First-principles data

[DD-PBE0 on HSE06 geometries] m-hafnium oxide, S_O–Zr_Hf complex, charge -1, spin 1/2, on the O site with 3 Hf at a mean 2.08 Å, about C1 symmetry, nucleus: Hf with 7 O at 2.05 to 2.25 Å, 3.49 Å from the atom with the most spin (remark: hardly checked against measurements for such a metal; the isotropic part lacks core polarization): isotropic hyperfine coupling constant of ¹⁷⁷Hf = 7.12 MHz, dipolar ¹⁷⁷Hf hyperfine coupling constant T (A∥ = a_iso + 2T) = -0.29 MHz